product complex of the gas-phase reaction Si(CH3)2(N(CH3)2)2 + SiH(OSiH3)3 → SiH(CH3)2(N(CH3)2) + Si(OSiH3)3(N(CH3)2), singlet; second reactant: a molecular model of a hydride; surface modeled: silica by ωB97X-D3(BJ) => r(Si–N) for the bond made in the reaction 1.70 angstrom, Si–N Mayer BO (bond made in the reaction) 1.23
β-Si3N4(0001) bearing 6.0 NH2 groups and 6.0 NH groups per nm², reaction N-H* + SiH(NMe2)3 → N-Si(NMe2)3* + H2 (first ligand exchange), 1.50 nm² slab cell by RPBE//r2SCAN+rVV10 (remark: r2SCAN+rVV10 missed its lab check on barriers) => activation barrier relative to the adsorbed state 2.61 eV, transition state energy with respect to the isolated reactants 3.06 eV, backward barrier from the adsorbed products 1.33 eV
amorphous In-Ga-Zn oxide (In:Ga:Zn = 2:2:1), O atom (bonded to 2 Ga and 1 Zn; 2.77 Å from the defect) at interstitial H (charge -1; as H on metal; nearest metals Ga at 1.6 Å, In at 1.9 Å, Ga at 2.7 Å, Zn at 3.1 Å and Ga at 3.2 Å) by HSE06 on r2SCAN geometries (remark: such values missed their lab check; a learned potential made the glass; usually not the lowest form at this charge) => oxygen-17 quadrupolar coupling C_Q 5.63 MHz
gas-phase reaction CuI + N2H4 → Cu(NH2NH) + HI by CCSD(T)//ωB97X-D3(BJ) (remark: the same calculation in ωB97M-V missed its lab check on transition metals' reaction enthalpies) => heat of reaction ΔH at 298 K 181.5 kJ/mol
w-GaN:B with B at 8.33% of cation sites, (0001) film, biaxial strain ε = 0%, one quasi-random cation arrangement in a Ga44B4N48 cell by r2SCAN+rVV10 (remark: not checked against measurements) => thickness coupling coefficient kt² 0.9 %
the reaction CH2C(N)CH2O* + O* → CH2C(N)CHO* + OH* on Cu(111) by rev-vdW-DF2 => dTS(C-H), breaking bond 1.31 angstrom, H···O distance in the TS geometry (bond making) 1.33 angstrom, magnitude of the TS imaginary frequency with the slab atoms held fixed 1280 cm⁻¹, Q_ads^TS (Bader, net) -1.93 e, change in forward activation energy on including zero-point energy -0.16 eV
monoclinic (P21/c) HfO2 with Gd on 6.25% of the cation sites and compensating vacancies on 1.56% of the O sites, clamped to the polar phase's (111) plane at +2% biaxial strain, in its own lowest orientation, one quasi-random Hf30Gd2O63 cell by DFT (r2SCAN) (remark: not checked against measurements) => average low-frequency dielectric constant at constant strain 18.4, out-of-plane static permittivity at fixed strain, long axis about 55° and twofold axis about 55° from the film normal, with the normal inside the obtuse monoclinic angle 19.1, mean electronic dielectric constant 4.62, minimum principal static dielectric constant (clamped, constant strain) 15.4, middle eigenvalue of the static dielectric tensor at fixed strain 19.6, maximum principal value of the clamped static dielectric tensor (constant strain) 20.2
aqueous conversion of [Zn(C6H6O7)(H2O)3] (octahedral, singlet, ligand bound by 1 alcohol OH and 2 carboxyl O, protonated at carboxyl O and coordinated alcohol O) to [Zn(C6H6O7)(H2O)4] (octahedral, singlet, ligand bound by 1 alcohol OH and 1 carboxyl O, protonated at carboxyl O and coordinated alcohol O), balanced by liquid water; ligand, in any protonation state: citrate by ωB97M-V/SMD//B3LYP-D4 with no outer waters (remark: not checked against measurements) => standard Gibbs energy change at 25 °C 10.4 kJ/mol